| crystal | space group | theory | N(E) within ~0.2 eV of EF [states/eV per atom] | mean Fermi speed [10⁵ m/s] |
|---|---|---|---|---|
| fluorite-type PtGa2 | No. 225 | MS2 | 0.368 | 10.86 |